Simulation summary

Compound, Space group, System, Theory, Result
MgGaTlSe2Te2, C2, under +3% shear between [001] and [010], r²SCAN+SOC, energy difference ΔE with respect to the unstrained lattice 1.689 meV atom⁻¹; shear component of the stress tensor 0.583 GPa
B8 BaO, -, (10-10) plane strained biaxially by +2%, rigid-ion Morse (force field), energy difference ΔE with respect to the unstrained lattice 5.004 meV atom⁻¹; average in-plane stress (tensile positive) 1.889 GPa
Ba2Rh2Si3Ge3, C2, -2.25% strain applied along the [001] axis, PET-OMAD-S (machine-learned potential), energy difference ΔE with respect to the unstrained lattice 3.524 meV atom⁻¹; uniaxial stress σ (positive in tension) -2.584 GPa
KAlSbH, R3m, +1% biaxial strain in the (0001) plane, DFT-PBEsol, energy difference ΔE with respect to the unstrained lattice 1.261 meV atom⁻¹; average in-plane stress (tensile positive) 0.816 GPa
MgFeNi2C, P4/mmm, -1% uniaxial strain along [100], MACE-MPA-0 (machine-learned potential), energy difference ΔE with respect to the unstrained lattice 0.857 meV atom⁻¹; uniaxial stress σ (positive in tension) -2.517 GPa
MgLaCuP2, P3m1, (11-20) plane strained biaxially by -1.6%, PET-MAD-S 1.6+D3(BJ) (machine-learned potential), energy difference ΔE with respect to the unstrained lattice 5.021 meV atom⁻¹; average in-plane stress (tensile positive) -2.579 GPa
TiSi3C4, P3m1, "uniaxial ε_[1-100] = +2.4%, ε⊥ = 0", DFT-PBEsol, energy difference ΔE with respect to the unstrained lattice 7.739 meV atom⁻¹; uniaxial stress σ (positive in tension) 9.494 GPa
Si2Ge3C, Imm2, under +0.75% shear between [010] and [100], HSEsol, energy difference ΔE with respect to the unstrained lattice 0.177 meV atom⁻¹; shear component of the stress tensor 0.431 GPa
MgZn3Te4, P-43m, "+3% biaxial strain in the (110) plane, other dimensions held", MACE-MPA-0+D3(BJ) (machine-learned potential), energy difference ΔE with respect to the unstrained lattice 17.39 meV atom⁻¹; average in-plane stress (tensile positive) 2.897 GPa
Be2Zn2TeSe3, Pm, (100) plane strained biaxially by +2%, PET-MAD-S 1.6 (machine-learned potential), energy difference ΔE with respect to the unstrained lattice 7.109 meV atom⁻¹; average in-plane stress (tensile positive) 2.598 GPa
ilmenite-type MgTiO3, -, -4.5% strain applied along the [0001] axis, PET-MAD-S 1.6 (machine-learned potential), energy difference ΔE with respect to the unstrained lattice 16.44 meV atom⁻¹; uniaxial stress σ (positive in tension) -11.51 GPa
AgCuPS4, I-4, (001) plane strained biaxially by -4.5%, PET-OMAD-S (machine-learned potential), energy difference ΔE with respect to the unstrained lattice 2.178 meV atom⁻¹; average in-plane stress (tensile positive) -0.210 GPa
LiNbO3-type ZnTiO3, R3c, -1.6% uniaxial strain along [1-100], DFT-PBEsol, energy difference ΔE with respect to the unstrained lattice 1.871 meV atom⁻¹; uniaxial stress σ (positive in tension) -3.700 GPa
ilmenite-type MgGeO3, -, -1% strain applied along the [0001] axis, WC, energy difference ΔE with respect to the unstrained lattice 0.763 meV atom⁻¹; uniaxial stress σ (positive in tension) -2.453 GPa
3R-LaCuO2, -, (0001) plane strained biaxially by -2.4%, DFT-PBEsol, energy difference ΔE with respect to the unstrained lattice 11.40 meV atom⁻¹; average in-plane stress (tensile positive) -4.388 GPa
alpha-Bi2Te3, -, "uniaxial ε_[1-100] = -3.6%, ε⊥ = 0", r²SCAN+D4, energy difference ΔE with respect to the unstrained lattice 10.73 meV atom⁻¹; uniaxial stress σ (positive in tension) -2.747 GPa